First-principles data

AlCl3 adsorbed on the chlorine-terminated Si0.5Ge0.5(100) surface with a (2×1) dimer reconstruction and a single Cl on each dimer atom, undissociated, 0.82 molecules/nm² by RPA+rSE@PBEsol//r2SCAN+rVV10 (remark: not checked against measurements; one random arrangement of the alloy; counts from the monomer, though the vapour can be largely dimers) → adsorption energy (negative if bound) -0.67 eV
NH3 on α-cristobalite SiO2(101) with 4.9 Cl/nm², undissociated, 0.61 molecules/nm² by r2SCAN+rVV10 (remark: not checked against measurements) → adsorption energy (negative if bound) -0.29 eV
SiMe3(NEt2) adsorbed on amorphous Al2O3 with 7.2 OH per nm², coverage 0.90 per nm², intact by HSE06-D3//r2SCAN+rVV10 (remark: not checked against measurements; one small patch, and a learned potential made the glass; the surface is metastable, as it has a lower form) → adsorption energy (negative if bound) -1.19 eV
(3-aminopropyl)triethoxysilane adsorbed on bare Co(0001), undissociated, 0.68 molecules/nm² by r2SCAN+rVV10 (remark: this method missed its lab check; at best metastable, as a reacted form is lower in r2SCAN+rVV10) → adsorption energy (negative if bound) -2.22 eV
OH adsorbed on 4H-SiC(0001), with one OH on each top Si atom, undissociated, 1.02 molecules/nm² by r2SCAN+rVV10 (remark: not checked against measurements; a self-trapped state could be lower; the gap nearly closes, so it's sensitive to the cell and method; an idealized termination; at best metastable, as a reacted form is lower in r2SCAN+rVV10) → adsorption energy (negative if bound) -0.51 eV
W(CO)6-adsorbed hydroxylated bixbyite Y2O3 (111) surface, 3.1 bridging OH groups/nm², undissociated, 0.52 molecules/nm² by HSE06-D3//r2SCAN+rVV10 (remark: not checked against measurements) → adsorption energy (negative if bound) -1.88 eV
BCl3/Si(100)-(2×1) with OH and H on opposite ends of each dimer and every OH on the same side of the row, undissociated, 0.85 molecules/nm² by CCSD(T)-corrected RPA+rSE//r2SCAN+rVV10 (remark: not checked against measurements; at best metastable, as a reacted form is lower in r2SCAN+rVV10) → adsorption energy (negative if bound) -1.09 eV
W(CO)6 on AlN(0001), top Al atoms three-quarters NH2-terminated and one-quarter NH3-terminated, undissociated, 1.00 molecules/nm² by r2SCAN+rVV10 (remark: not checked against measurements; the slab has an unscreened polarization field) → adsorption energy (negative if bound) -0.49 eV
MoCl4 on Si/Mo(110) at an Si precoverage of 10.7 atoms/nm², simulation cell of 1.12 nm² in the surface plane by rev-vdW-DF2 (remark: this method missed its lab check on clean surfaces) → adsorption energy (negative if bound) -2.33 eV
NF3 adsorbed on the fluorinated wurtzite ZnO(10-10) surface with a surface F density of 11.9 nm⁻², undissociated, 0.75 molecules/nm² by r2SCAN+rVV10 (remark: not checked against measurements; the surface is metastable, as it has a lower form; at best metastable, as a reacted form is lower in r2SCAN+rVV10) → adsorption energy (negative if bound) -0.36 eV
AlMe3 adsorbed on bare β-Mo2N(001), coverage 0.69 per nm², intact by vdW-DF2 (remark: the same calculation in r2SCAN+rVV10 missed its lab check; counts from the monomer, though the vapour can be largely dimers; the surface is metastable, as it has a lower form) → adsorption energy (negative if bound) -1.26 eV
adsorbed H2O on unpassivated Ge(100) with a p(2×2) buckled-dimer reconstruction, undissociated, 0.78 molecules/nm² by HSE06-D3//r2SCAN+rVV10 (remark: the same calculation in r2SCAN+rVV10 missed its lab check) → adsorption energy (negative if bound) -0.57 eV